Crystal; Symmetry; Method; Result
Au4Ga; Cmmm; r²SCAN; DOS(EF) 0.32 per eV per atom
SrEuF4; P4/mmm; r2SCAN shifted to the HSE06 gap; "theoretical onset–gap separation (E_onset − E_gap) 1.01 eV; direct-transition absorption onset at α = 10 × 10⁴ cm⁻¹ 3.96 eV; direct optical absorption coefficient α at λ = 589 nm 0.00 per μm; ideal solar cell efficiency for a 0.5 μm thick absorber with direct absorption only 0.9 %"
BaAgO2; Cmcm; r²SCAN; "ε′(633 nm) 3.5; imaginary part of the dielectric function at 633 nm 0.91"
Sc2Pd9Zn; P4/mmm; r²SCAN; "Sc-3d N(EF) per eV per Sc atom 0.40; Pd-4d N(EF) per eV per Pd atom 0.74; Zn-3d N(EF) per eV per Zn atom 0.014"
Sc2Co3Si4; Cmce; r²SCAN; "CIELAB lightness L* 74; redness (a*) 1; b* 3; CIELAB chroma 3"
W5Mn; Cmmm; r²SCAN; "n(W 5d) per atom summed over filled states 5.0; W 5d-band center vs. EF (occupied states) -2.92 eV; n(Mn 3d) per atom summed over filled states 5.7; Mn 3d-band center vs. EF (occupied states) -2.26 eV"
AuInTe2; P-1; HSE; "theoretical direct gap Eg^dir 1.19 eV; theoretical band gap with SOC 0.67 eV; theoretical direct gap Eg,dir with spin-orbit coupling included 1.13 eV"
LiNi2Si; Fm-3m; r²SCAN; "ε′(633 nm) -4.0; imaginary part of the dielectric function at 633 nm 9.8"
Cu2PdO4; P-1; r²SCAN; "density-of-states mass of conduction electrons 1.3 m_e; effective DOS Nc (T = 300 K) 3.9e+19 per cm³; energy distance to the next-lowest conduction band with the same spin orientation 0.65 eV; hole effective mass mp* 2.8 m_e; hole density-of-states effective mass 3.4 m_e; Nv at 300 K 1.6e+20 per cm³"
Mn2Zn6Al; Fmmm; r²SCAN; "modulus of the aluminum nuclear quadrupole coupling e²Qq/h 6.43 MHz; highest zero-field quadrupole resonance frequency of the Al nuclei 1.89 MHz"
Mg5PtAg4; P4/mmm; r²SCAN; bulk elastic modulus 78 GPa
NaTi3Bi5; P6/mmm; r2SCAN+rVV10; "reflectivity (450 nm) 44 %; reflectivity (550 nm) 44 %; reflectivity (633 nm) 41 %; reflectivity (650 nm) 40 %"
ZrNb2Ru3; Cmmm; r²SCAN; "Zr-4d N(EF) per eV per Zr atom 0.34; Nb-4d N(EF) per eV per Nb atom 1.27; Ru-4d N(EF) per eV per Ru atom 0.82"
ZrCoGe2; P4/nmm; r²SCAN; "Bader volume averaged over Zr sites 14.0 Å^3; Bader volume averaged over Co sites 12.4 Å^3; Bader volume averaged over Ge sites 19.1 Å^3"
Pt3GeBi5; P31m; r2SCAN+rVV10; "plasma frequency 4.50 eV; root-mean-square Fermi velocity 7.01 ×10⁵ m/s; ρλ 18.2 ×10⁻¹⁶ Ω m²; minimum plasma frequency 4.36 eV; ħω_p (max) 4.76 eV; ρλ product along the best axis 18.1 ×10⁻¹⁶ Ω m²"
FeSeO4; Cmcm; r2SCAN+U; "density-of-states mass of conduction electrons 0.50 m_e; effective DOS Nc (T = 300 K) 8.8e+18 per cm³; energy distance to the next-lowest conduction band with the same spin orientation 1.26 eV; hole effective mass mp* 11 m_e; hole density-of-states effective mass 20 m_e; Nv at 300 K 2.2e+21 per cm³"